Calculated properties

Within r2SCAN, In4Zn (#139) (remark: metallic, and in good metals electrons carry most of the heat) is found to have a B/G ratio of 10.5, a compressional wave velocity of 2.63 km s⁻¹, a shear wave velocity of 0.76 km s⁻¹, a mean sound velocity v_m of 0.87 km s⁻¹, a T_Debye of 90 K and a minimum lattice thermal conductivity κ_min of 0.28 W/m·K. BaAu2BiSb (P21/m) was studied in r2SCAN+rVV10, where its second-order elastic constant C11 equals 95.8 GPa, its second-order elastic constant C12 equals 53.1 GPa, its second-order elastic constant C13 equals 56.5 GPa, its second-order elastic constant C22 equals 85.7 GPa, its second-order elastic constant C23 equals 60.7 GPa and its second-order elastic constant C33 equals 88.6 GPa. Within r2SCAN, SrPdRuO6 (P312) is found to have a Curie temperature T_C of 74 K, a magnetic transition temperature (MFA) of 96 K, a Weiss temperature of 96 K and a magnon energy bandwidth of 41 meV. CoFe4O8Zn (#216) was studied in r2SCAN+U, where its VB effective density of states at 300 K equals 3.6e+20 per cm³, its VB1–VB2 splitting in the spin channel of the VBM equals 0.00 eV and its depth of the opposite-spin valence-band top below the VBM equals 0.80 eV. Within r2SCAN, GaIr3W2 (#123) is found to have an electric field gradient V_zz at W of 6.68 ×10²¹ V/m², a W-site field-gradient asymmetry parameter of 0.00, an electric field gradient V_zz at Ga of -2.53 ×10²¹ V/m², a Ga-site field-gradient asymmetry parameter of 0.00, an unsigned quadrupole coupling constant (QCC) of Ga of 10.5 MHz and a highest Ga NQR frequency of 5.23 MHz. Ag9Ti (#12) was studied in r2SCAN, where its Ti 3d electron count per atom (filled states) equals 2.9, its DOS-weighted average of E − E_F over occupied Ti 3d states equals -1.47 eV, its Ag 4d electron count per atom (filled states) equals 9.8 and its DOS-weighted average of E − E_F over occupied Ag 4d states equals -4.88 eV. CoGeO6Y2 (#14) was studied in r2SCAN+U, where its cell volume per atom equals 11.1 Å³/atom. Within r2SCAN+rVV10, C12H10AgN3O5 (C2) is found to have an energy offset between the first and second valence bands of 0.23 eV. Within r2SCAN, Ag2Au8Si (#44) is found to have a bare plasma frequency ω_pl of 5.01 eV, an rms band velocity at the Fermi level of 9.16 ×10⁵ m/s, a resistivity–mean free path product (ρλ) of 18.6 ×10⁻¹⁶ Ω m², a lowest free-carrier plasma energy of 3.47 eV, an ω_p,max of 6.20 eV and a product of resistivity and electron mean free path along the most favourable axis of 12.2 ×10⁻¹⁶ Ω m². Zn(NH3)2Cl2 (Ima2) was studied in r2SCAN+rVV10, where its energy above the hull (EAH) equals 0.0 meV atom⁻¹, its cohesive energy of the solid equals 3.31 eV/atom and its density equals 2.24 g cm⁻³. In experiments on Zn(NH3)2Cl2 (orthorhombic, Imma), the density is 2.1 g/cm³. LaMg2Si2 (#139) was studied in r2SCAN, where its bulk modulus B_0 equals 69 GPa. Within r2SCAN, Ca3Cu2Sn4 (#12) is found to have a bare plasma frequency ω_pl of 3.71 eV, an rms band velocity at the Fermi level of 6.08 ×10⁵ m/s, a resistivity–mean free path product (ρλ) of 22.6 ×10⁻¹⁶ Ω m², a lowest free-carrier plasma energy of 2.34 eV, an ω_p,max of 4.31 eV and a product of resistivity and electron mean free path along the most favourable axis of 16.8 ×10⁻¹⁶ Ω m². Within r2SCAN, K3NaO8W2 (#15) is found to have a second-order elastic constant C44 of 16.0 GPa, a second-order elastic constant C55 of 12.6 GPa, a second-order elastic constant C66 of 19.4 GPa, a second-order elastic constant C15 of -3.1 GPa, a second-order elastic constant C25 of -4.5 GPa and a second-order elastic constant C35 of -5.4 GPa. Within r2SCAN, NiAs-type AlAs (P63/mmc) is found to have an ε_2^inter(0.5 eV) of 3.6, an ε_2^inter(0.75 eV) of 2.2, an ε_2^inter(1 eV) of 1.4, an ε_2^inter(1.25 eV) of 1.8, an ε_2^inter(1.5 eV) of 5.7 and an ε_2^inter(2 eV) of 26. Within r2SCAN+rVV10, Ta3NbS8 (R-3m) is found to have a Ta 5d electron count per atom (filled states) of 3.8, a Nb 4d electron count per atom (filled states) of 4.0, a S 3p electron count per atom (filled states) of 4.4 and a DOS-weighted average of E − E_F over occupied S 3p states of -3.99 eV. Ga5PtTi6 (#71) was studied in r2SCAN, where its average Bader charge of Ti equals 1.05 e, its average Bader charge of Pt equals -1.95 e and its average Bader charge of Ga equals -0.87 e.